SnCsSb (space group P6₃mc, no. 186) was studied in PET-OMat-S (machine-learned potential), where its formation energy equals -0.35 eV atom⁻¹.
ZnAg₂GeSe₃Te (space group Amm2, no. 38) was studied in r2SCAN, where its formation energy equals -0.28 eV atom⁻¹.
Bi₂PtSr₆ (space group P-62m, no. 189) was studied in HSE06 (remark: doubtful: it includes the strain energy of another functional's geometry), where its formation energy equals -0.76 eV atom⁻¹.
CoNi2Al4 (space group R-3m) was studied in r2SCAN, where its formation energy equals -0.61 eV atom⁻¹.
Y2Pd2Pt4Si (space group C2/m) was studied in SOGGA11 (remark: doubtful: it includes the strain energy of another functional's geometry), where its formation energy equals -1.06 eV atom⁻¹.
Within r2SCAN+rVV10, Zr2N2Se (space group P63/mmc) is found to have a formation energy of -1.95 eV atom⁻¹.
Within PBEsol, NaLi2AgI4 (space group I-42m) is found to have a formation energy of -1.11 eV atom⁻¹.
Within r2SCAN, ordered PbSnSTe₀.₅Se₀.₅ (space group C2/m, no. 12) is found to have a formation energy of -0.48 eV atom⁻¹.